crystal, space group, case, functional, remark, surface energy [J m-2]
wurtzite AlP, P63mc, "(10-10) surface, 13.4 Å film", DFT-r2SCAN, -, 0.93
hexagonal ordered Ta₀.₅Nb₀.₅C, No. 187, "(112̄0) facet, t_film = 3.7 Å", PET-OMat-S (machine-learned potential), -, 1.89
tetragonal barium tin oxide Ba₂SnO₄, No. 139, "(001) facet, t_film = 20.2 Å", rigid-ion Morse (force field), -, 0.62
Ruddlesden-Popper PbBa₂O₄, No. 139, "(001) facet, t_film = 19.9 Å", PBE+D3(BJ), doubtful: it includes the strain energy of another functional's geometry, 0.73
orthorhombic WMo₂ intermetallic, No. 69, "(001) facet, t_film = 20.0 Å", DFT-PBE, doubtful: it includes the strain energy of another functional's geometry, 2.84
tetragonal yttrium indium nitride YInN₂, No. 141, "(001) facet, t_film = 9.3 Å", PET-MAD-S 1.6 (machine-learned potential), -, 1.15
hexagonal PtCu intermetallic, No. 187, "(112̄0) facet, t_film = 8.2 Å", optB88-vdW, doubtful: it includes the strain energy of another functional's geometry, 2.01
hexagonal nickel germanide Ni₂Ge, No. 194, "(101̄0) facet, t_film = 10.5 Å", DFT-PBE, -, 1.53
monoclinic lanthanum yttrium oxide LaYO₃, No. 11, "(010) facet, t_film = 7.5 Å", SevenNet-0 (machine-learned potential), -, 0.98
HfZrN2, P4/mmm, "(110) surface, 4.6 Å film", DFT (LDA), doubtful: it includes the strain energy of another functional's geometry, 2.04
MoGeSi, Cmcm, "(001) surface, 7.0 Å film", MACE-MPA-0 (machine-learned potential), -, 1.57
orthorhombic IrCo₂ intermetallic, No. 71, "(100) facet, t_film = 3.9 Å", revPBE, doubtful: it includes the strain energy of another functional's geometry, 2.61
rhombohedral ordered Hg₀.₆Zn₀.₄Se₀.₂Te₀.₈, No. 160, "(112̄0) facet, t_film = 4.4 Å", DFT-PBEsol, -, 0.14
NbV, Cmmm, "(010) surface, 18.6 Å film", SevenNet-l3i5 (machine-learned potential), -, 1.71
hexagonal tantalum molybdenum carbide TaMoC₂, No. 187, "(112̄0) facet, t_film = 8.9 Å", DFT-PBE, doubtful: it includes the strain energy of another functional's geometry, 3.00
corundum-type In2O3, R-3c, "(0001) surface, 9.8 Å film", PBE+D3, doubtful: it includes the strain energy of another functional's geometry, 1.34
CaC2, I4/mmm, "(001) surface, 15.8 Å film", DFT-PBEsol, -, 0.72
monoclinic hafnium tin oxide HfSnO₄, No. 11, "(001) facet, t_film = 13.6 Å", TPSS, doubtful: it includes the strain energy of another functional's geometry, 1.13
rhombohedral Al₂NP, No. 166, "(112̄0) facet, t_film = 6.3 Å", DFT (LDA), doubtful: it includes the strain energy of another functional's geometry, 0.61
trigonal lead tin selenide Pb₂SnSe₃, No. 164, "(112̄0) facet, t_film = 6.4 Å", DFT-PBEsol, -, 0.56
GaAlAs2, Pmn21, "(100) surface, 4.0 Å film", SevenNet-l3i5 (machine-learned potential), -, 0.51
cubic chromium silicide Cr₃Si, No. 225, "(110) facet, t_film = 8.0 Å", DFT-PBE, doubtful: it includes the strain energy of another functional's geometry, 2.45
orthorhombic TiMo intermetallic, No. 65, "(010) facet, t_film = 11.7 Å", DFT-PBEsol, doubtful: it includes the strain energy of another functional's geometry, 2.50
TaNbAsP, Pc, "(010) surface, 9.6 Å film", SevenNet-l3i5 (machine-learned potential), -, 1.52
rutile HfO2, P42/mnm, "(001) surface, 8.0 Å film", DFT-PBE, doubtful: it includes the strain energy of another functional's geometry, 1.99
Co2CuAl, C2/c, "(001) surface, 8.3 Å film", DFT-r2SCAN, doubtful: it includes the strain energy of another functional's geometry, 1.58
L12 Co₃Ti, -, "(111) facet, t_film = 6.1 Å", DFT-r2SCAN, doubtful: it includes the strain energy of another functional's geometry, 2.43
monoclinic ordered In₀.₈Al₀.₂P₀.₈Sb₀.₂, No. 8, "(010) facet, t_film = 8.4 Å", MACE-MPA-0 (machine-learned potential), -, 0.51
rhombohedral ordered ZnSe₀.₈Te₀.₂, No. 160, "(112̄0) facet, t_film = 8.0 Å", DFT (LDA), -, 0.46
rhombohedral ordered PbS₀.₅Te₀.₅, No. 166, "(112̄0) facet, t_film = 4.4 Å", DFT-r2SCAN, doubtful: it includes the strain energy of another functional's geometry, 0.21
cinnabar-type HgTe, -, "(101̄0) facet, t_film = 14.9 Å", SevenNet-l3i5 (machine-learned potential), -, 0.09
rutile VO₂, -, "(001) facet, t_film = 7.1 Å", PBE+U, doubtful: it includes the strain energy of another functional's geometry, 0.91